DFT (r2SCAN) run on SrPd2As2 (I4/mmm) finished: average volume of strontium atoms by Bader partitioning = 18.2 Å^3, average volume of palladium atoms by Bader partitioning = 19.5 Å^3, average volume of arsenic atoms by Bader partitioning = 21.1 Å^3